Within r²SCAN+rVV10, against HSE06's band edges, a Sb_Te center in LiMg2InTe4 (Pmn21, No. 31) is found to have an energy of the defect's acceptor level (E_VBM = 0) of 1.35 eV, an E_peak of the acceptor emission of 0.93 eV and a classical carrier capture barrier ΔEb of 0.61 eV. The (30-32) surface of hexagonal CoNiP (P-62m) (no spin) was studied in DFT (r2SCAN), where its E_vac − EF equals 4.66 eV. Gd8RuTa7O32 (C2, No. 5) was studied in DFT (r2SCAN), where its V/N equals 12.6 Å³ per atom. Within DFT (r2SCAN), the (102) surface of ScRu2Ga (P4/mmm) is found to have a surface energy per unit area of 1.96 J m⁻².